DFT results

When Cu at the coherent interface of Ir(111) with Ru(0001) (most stable site, one solute atom per 0.77 nm², matched at 1:1 surface cells, rotated by 0°, Ru strained by 0.5% and 0.5%) is calculated with DFT-r2SCAN (remark: an idealized interface, with no sites tried inside the Ru), the shortest Cu-Ir distance from the solute is 2.71 Å, the Bader charge of the Cu solute is 0.39 e and the Voronoi volume of the Cu solute is 14.2 Å³.